DFT results

formula, symmetry, system, functional, remark, result
BaGa₂H₂, "P3̄m1, #164", r2SCAN lattice parameters and atomic positions, r²SCAN+SOC + Boltzmann transport with a constant mean free path, "the same calculation in r2SCAN missed its lab check; its Fermi surface is small, so slight doping could change this greatly; the mean Hall coefficient's sign depends on the scattering that is assumed", "initial slope dρ_H/dB of the ordinary Hall resistivity for B ∥ a at 295 K (negative if electron-like) -135 ×10⁻¹⁰ m³/C; ordinary weak-field Hall coefficient at 295 K with the field along the c axis (negative for electron-like carriers) 72.7 ×10⁻¹⁰ m³/C; ordinary ⟨RH⟩ (295 K, B → 0, orientation average) -65.7 ×10⁻¹⁰ m³/C"
SiBr₂CH₃* dissociation to CH₃* + SiBr₂* on NbSi₂(101̄2)-Si, -, -, rev-vdW-DF2, -, length of the breaking C-Si bond in the transition state 2.25 Å; magnitude of the imaginary frequency at the transition state in the rigid-slab approximation 252 cm-1; total net Bader charge of the adsorbed species in the TS geometry -0.63 e; E_ZPE(TS) − E_ZPE(IS) -0.03 eV
otherwise clean Mo(110) slab with adsorbed Hf(N(CH3)2)4, -, molecularly adsorbed at 0.89 per nm², r²SCAN+rVV10, this method missed its lab check, "adsorption energy, negative when adsorption is favourable -3.71 eV"
polar Pca2₁ phase of ZrO₂ with 3.12 cat.% Mg and compensating vacancies on 1.56% of O sites, -, "single-domain (001) epitaxial film at +2% in-plane biaxial strain, single Zr₃₁MgO₆₃ SQS, 1 ∥ long axis, 3 ∥ polarization defined relative to the fluorite phase", LDA, not checked against measurements, stiffness tensor element c11 296 GPa; stiffness tensor element c22 358 GPa; stiffness tensor element c33 338 GPa; stiffness tensor element c23 112 GPa; stiffness tensor element c13 93 GPa; stiffness tensor element c12 99 GPa
"ZrO₂:(Ga,Ta) in the polar Pca2₁ phase, on 6.25% and 6.25% of cation sites respectively", -, "σ = 0, Zr₂₈Ga₂Ta₂O₆₄ SQS (one configuration), homogeneous P reversal through Pbcm, O anions traversing the metal planes", r²SCAN+rVV10, -, mean displacement of the anion sublattice relative to the cation sublattice 0.753 Å; effective charge of an anion over its travel -2.02 e
amorphous In-Ga-O with In:Ga = 1:2, -, "In atom (with a share of the trapped electrons; neighbours O at 2.04, 2.11, 2.18 and 2.35 Å; nearest metal In at 2.94 Å; 2.14 Å from the defect) at an O vacancy (charge 0; the missing O was bonded to 4 In; nearest metals In at 1.9 Å, In at 2.1 Å, In at 2.2 Å, Ga at 3.3 Å and In at 3.6 Å)", r2SCAN, "such values missed their lab check, which had only other elements; a learned potential made the glass", ¹¹⁵In nuclear quadrupole coupling constant (C_Q) -303 MHz; quadrupolar asymmetry parameter ηQ 0.42
NH₂(a) + O(a) → NH(a) + OH(a) on Al₃Ta(110) (Al-terminated), -, -, harmonic transition-state theory on r²SCAN+rVV10//rev-vdW-DF2, the same calculation in rev-vdW-DF2 missed its lab check on barriers, "log10(kf/s⁻¹) at 200 °C, per site at unit coverages 1.1; log10(kf/s⁻¹) at 300 °C, per site at unit coverages 3.2; log10(kf/s⁻¹) at 400 °C, per site at unit coverages 4.6; base-10 logarithm of the per-site reverse rate constant in s⁻¹ at 300 °C and unit coverages 6.4"
wurtzite AlN with 50% In on the cation sublattice, -, "unstressed, disorder represented by a single Al₂₄In₂₄N₄₈ quasirandom cell", r2SCAN, -, "static dielectric constant in the c-plane, strain-clamped 9.87; low-frequency dielectric constant for E ∥ c, clamped cell 11.27"
wurtzite GaN co-doped with Li (12.5% of cation sites) and P (12.5% of cation sites), -, "unstressed, disorder represented by a single Ga₃₆Li₆P₆N₄₈ quasirandom cell", r²SCAN+rVV10, -, effective coordination number of nitrogen 3.4; average bond length of N 1.868 Å
C₂HF₃ + H⁺ + 2e⁻ channel in the electron ionization of gas-phase CH₂FCF₂, -, "parent molecule: 1,1,2-trifluoroethyl radical", PBE0-D3(BJ)//ωB97X-D3(BJ), not checked against measurements, thermodynamic threshold energy at 0 K 15.52 eV
monoclinic ZrO2, P21/c, "Se on O's site, in its lowest form at each charge", r2SCAN, not checked against measurements, "charge-state -1 relaxation volume, Fermi level pinned to the valence band edge 7.6 Å3; relaxation volume ΔV_rel of the -1 charge state, Fermi energy at the conduction band edge 7.5 Å3"
a-Al₂O₃ slab with 7.2 surface OH per nm², -, "reaction [C4H9O3P]H* + MoF6 → [C4H9O3P]MoF5* + HF at a full inhibitor layer of butylphosphonic acid (bound by BuPO3H2 + OH* → PC4H10O3* + H2O; 5.4 per nm²), 1.11 nm² periodic slab model", r²SCAN+rVV10, one patch of a glass that a learned potential made; the reference layer relaxed to a lower form; the slab has a lower form, q_Bader of the reacting O atom at the transition state -1.34 e; q_Bader of the reacting H atom at the transition state 0.70 e; q_Bader of the reacting Mo atom at the transition state 3.14 e; q_Bader of the reacting F atom at the transition state -0.69 e
gas-phase dissociative ionization e⁻ + Si(CH2SiMe3)F3 → Si(CH2SiMe3)F2 + F⁺ + 2 e⁻, -, -, r²SCAN-D4//ωB97X-D3(BJ), not checked against measurements, thermodynamic threshold energy at 0 K 24.39 eV
m-HfO₂, -, "substitutional hydrogen impurity at the oxygen site, threefold-coordinated O site, +1 charge state, free-carrier scattering neglected, defect concentration 1×10²⁰ cm⁻³, directionally averaged", PBEsol (partly with r²SCAN force constants) + T-matrix and Boltzmann transport, the same calculation in r2SCAN missed its lab check on dopants that give free carriers; the defect's scattering is probably a little low; the host's anharmonic force constants fit less well than usual, lattice thermal conductivity reduction at room temperature 7.5 %; 1/κ_defective − 1/κ_pristine at room temperature 6.2 m K/kW
GaN, -, "vacancy–germanium complex (V(Ga)–Ge(Ga)), charge -1, spin 1/2, about Cs symmetry, nucleus: N with 3 Ga at 1.92 Å, with the most spin", r²SCAN on HSE06 geometries, in a test radical the isotropic part was over 25% off the all-electron value, isotropic part of the nitrogen-14 hyperfine tensor 60.3 MHz; axial part b of the ¹⁴N hyperfine interaction (A∥ = a_iso + 2b) 36.5 MHz
GaP, -, "hydrogen–vacancy complex (Hᵢ–V(Ga)), most stable configuration of each charge state", r2SCAN, not checked against measurements, "minimum principal component of the elastic dipole tensor for q = 0 (positive = expansive) -3.3 eV; intermediate eigenvalue of the elastic dipole tensor in charge state 0 (positive for lattice expansion) -3.3 eV; P1 in the 0 charge state (elastic dipole principal values ordered P1 ≥ P2 ≥ P3, positive for dilatation of the crystal) 1.2 eV"
reaction Ru(C2H5)Cp(CO)2* → Ru(C2H5)Cp(CO)* + CO* on Ru(0001) precovered with 1.3 (Cp) per nm², -, periodic surface cell of 1.59 square nanometres, harmonic transition-state theory on RPBE//rev-vdW-DF2, "may be too fast, as any rise to the separated fragments isn't counted", "log10(k1/s⁻¹), forward step, T = 200 °C 11.7; log10(k1/s⁻¹), forward step, T = 300 °C 11.9; log10(k1/s⁻¹), forward step, T = 400 °C 12.0; log10 of the reactive sticking coefficient at 300 °C, neglecting site blocking by the layer -5.5"
orthorhombic Cu₃Ge, -, r2SCAN-optimized geometry with lattice parameters a < c < b, LAK, -, "product of bulk resistivity and electron mean free path for current along a, with constant mean free path 8.65 ×10⁻¹⁶ Ω m²; ρλ along the b axis at constant λ 9.29 ×10⁻¹⁶ Ω m²; (ρ₀λ)_c, constant mean free path 10.8 ×10⁻¹⁶ Ω m²; ρ×λ figure of merit (constant mean free path, from the isotropic average of the conductivity tensor) 9.51 ×10⁻¹⁶ Ω m²"
gas-phase reaction AlH(NMe2)2 → Al(NMe2)2 + H, -, -, PBE0-D3(BJ), not checked against measurements, bond dissociation energy at 298 K (as an enthalpy) 345.0 kJ/mol; entropy change of the reaction at 298 K and 1 bar 117 J/(mol K)
SiCl₂N(CH₃)₂ adsorbate on a Si/Ti-terminated (131) slab of C54-type TiSi₂ (bulk axes a < b < c), -, -, rev-vdW-DF2, "this method missed its lab check; some starts fell apart, so it may be short-lived", "formation energy with respect to gaseous CH₄, NH₃, SiH₄, HCl and H₂ -2.47 eV"
O vacancy with added S near the amorphous Al₂O₃/amorphous In₃GaZn₂O₈ interface, -, 0.4 Å into the a-Al₂O₃ from interface 1, TASK, one site in one model; a metastable level in HSE06; the same calculation in HSE06 missed its lab check, (+2/+1) charge transition level above the VBM of amorphous In₃GaZn₂O₈ 1.06 eV; (+1/0) charge transition level above the VBM of amorphous In₃GaZn₂O₈ 0.30 eV
polar orthorhombic (Pca21) Hf0.5Zr0.5O2 with Nb on 12.5% of the cation sites and N on 6.25% of the anion sites, -, "stress-free, one quasi-random Hf14Zr14Nb4O60N4 cell, single domain, axis 1 the long one and 3 along the polarization as counted from fluorite", LDA, not checked against measurements, piezoelectric stress coefficient e33 -1.43 C/m2; piezoelectric stress coefficient e31 -1.46 C/m2; piezoelectric stress coefficient e32 -1.58 C/m2; piezoelectric stress coefficient e15 -0.28 C/m2; piezoelectric stress coefficient e24 0.80 C/m2
the gas-phase dissociative ionization e⁻ + InMe3(PH3) → InMe2(PH3)⁺ + CH3 + 2 e⁻, -, -, CCSD(T)//ωB97X-D3(BJ), not checked against measurements, thermodynamic threshold energy at 0 K 8.06 eV
gas-phase reaction NH3 + SiCl(OSiH3)3 → HCl + Si(NH2)(OSiH3)3, -, second reactant: a molecular model of a chloride; surface modeled: silica, transition-state theory with Eckart tunneling on PW6B95-D3(BJ)//ωB97X-D3(BJ), not checked against measurements, base-10 logarithm of the limiting high-pressure rate constant k∞ in cm³ molecule⁻¹ s⁻¹ at 100 °C -20.4; base-10 logarithm of the limiting high-pressure rate constant k∞ in cm³ molecule⁻¹ s⁻¹ at 200 °C -19.2; base-10 logarithm of the limiting high-pressure rate constant k∞ in cm³ molecule⁻¹ s⁻¹ at 300 °C -18.4; base-10 logarithm of the limiting high-pressure rate constant k∞ in cm³ molecule⁻¹ s⁻¹ at 400 °C -17.7